Computed values

| crystal | case | theory | remark | result |
|---|---|---|---|---|
| HCl-covered Ge(111):H (one H atop each top-layer Ge atom, 3.2 adsorbed HCl per nm²) | 1.25 nm² cell | r2SCAN+rVV10 | a rebuilt layer, which a real surface needn't reach | Q_Bader (mean) of added H bound to 1 Ge -0.29 e; ⟨d(H–Ge)⟩ for added H bonded to 1 Ge 1.529 Å |
| initially bare 4H-SiC(11-20), after adsorbing 7.5 S per nm² | 1.07 nm² cell | r2SCAN+rVV10 | - | ⟨q_Bader⟩ of added S with 1 C and 1 Si neighbours -0.56 e; mean S–Si interatomic distance for added S bonded to 1 C and 1 Si 2.344 Å; mean S–C interatomic distance for added S bonded to 1 C and 1 Si 1.863 Å |